DFT results

Sr4CoO6 (R-3c) / r2SCAN+rVV10 / compression modulus 110 GPa
Ti2AsPo2 (R-3m) / r2SCAN+rVV10 / compression modulus 45 GPa
intermetallic Li3Au (Fm-3m) / r2SCAN+rVV10 / compression modulus 38 GPa
thallium nickel fluoride (Tl2Ni3F8) (R-3m) / r2SCAN+U / compression modulus 31 GPa